First-principles data

gaseous ReOF3 (name: trifluorooxorhenium) was studied in ωB97X-D3(BJ), where its ZPVE equals 0.262 eV, its smallest harmonic wavenumber equals 118 cm^-1 and its highest harmonic frequency ω_max equals 1107 cm^-1.